At the ωB97X-D3(BJ) level, the gas-phase reaction PtF6 + HI → PtF5I + HF shows a transition-state entropy at 298 K and 1 bar relative to the separated reactants, triplet path, step 2 of 2 of -100.3 J/(mol K) and a change in zero-point energy from the separated reactants to the transition state of step 2 in the 2-step triplet path of 8.9 kJ mol⁻¹.
At the ωB97X-D3(BJ) level, the bimolecular oxidative-addition reaction between Rh(CH2CHCH2)(CO)2(g) and GeH4(g) producing RhH(CH2CHCH2)(GeH3)(CO)2(g) shows a ΔS‡ at 298 K and 1 bar, singlet, vs. separated reactants of -150.3 J/(mol K) and a ZPVE correction to ΔH‡ (singlet path, separated-reactant reference) of 5.8 kJ mol⁻¹.